When Cd6S2SeTe3 (space group Cm, No. 8) is calculated with GW (G₀W₀@PBEsol), the computed largest gap near EF is 0.844 eV and the computed ε(lowest unoccupied) − ε(highest occupied) is 0.844 eV.
We ran PBEsol on the Zr-Rh-Ni-Ga compound Zr3Rh2NiGa3 (space group P-62m, No. 189) (remark: without LO-TO splitting) and found that its top zone-centre optical mode is 242 1/cm.